{"formula": "CsBrF", "sg": "No. 139", "case": "(110) face, 12.1 Å thick", "xc": "LDA", "calculated bandgap energy [eV]": 2.5}